Ni<sub>2</sub>Co<sub>2</sub>Mn<sub>2</sub>PtFe [Amm2, orthorhombic], 1:1 superlattice by PBEsol -> density 10.84 g/cm³, mean distance to the nearest neighbour 2.461 Å, lattice constant a 4.147 Å, lattice constant b 5.098 Å, lattice constant c 8.638 Å, mean distance from Ni to its 12 nearest neighbours 2.526 Å
Ba-Ca-Zn-Cd compound BaCa<sub>2</sub>Zn<sub>2</sub>Cd<sub>2</sub> [R-3m, rhombohedral] by r2SCAN -> density 4.520 g/cm³, mean distance to the nearest neighbour 3.010 Å, lattice constant a 4.775 Å, lattice constant c 31.99 Å, mean distance from Cd to its 3 nearest neighbours 2.757 Å
Mg-Nd-Co-Cd compound MgNd<sub>2</sub>CoCd [P4/mmm, tetragonal] by PBEsol -> density 6.502 g/cm³, mean distance to the nearest neighbour 2.693 Å, lattice constant a 4.962 Å, lattice constant c 5.022 Å, mean distance from Nd to its 2 nearest neighbours 2.481 Å
HfTiZnN (hafnium titanium zinc nitride) [P2/c, monoclinic], 2:2 superlattice by r2SCAN -> density 9.005 g/cm³, mean distance to the nearest neighbour 2.266 Å, lattice constant a 6.969 Å, lattice constant b 6.249 Å, lattice constant c 5.379 Å, β of the conventional cell 105.7 °
AlTe (aluminum telluride) [P6<sub>3</sub>/mmc, hexagonal] by r2SCAN -> density 5.109 g/cm³, mean distance to the nearest neighbour 2.916 Å, lattice constant a 4.097 Å, lattice constant c 13.83 Å, mean distance from Al to its 6 nearest neighbours 2.930 Å
SnGaPtBaGe [Amm2, orthorhombic], 2:2 superlattice by r2SCAN -> density 8.386 g/cm³, mean distance to the nearest neighbour 2.731 Å, lattice constant a 13.31 Å, lattice constant b 6.639 Å, lattice constant c 10.64 Å, mean distance from Sn to its 4 nearest neighbours 2.806 Å
ordered CaSi<sub>0.5</sub>Ge<sub>0.5</sub>O<sub>3</sub> [Fm-3m, cubic], 1:1 superlattice by HSE06 -> density 4.736 g/cm³, mean distance to the nearest neighbour 1.949 Å, lattice constant a 7.295 Å, mean distance from Si to its 6 nearest neighbours 1.780 Å, mean distance from Ge to its 6 nearest neighbours 1.868 Å
AgHgGa<sub>2</sub>O<sub>4</sub> (silver mercury gallium oxide) [P-6m2, hexagonal] by r2SCAN -> density 8.417 g/cm³, mean distance to the nearest neighbour 2.059 Å, lattice constant a 2.998 Å, lattice constant c 12.97 Å, mean distance from Ga to its 6 nearest neighbours 2.001 Å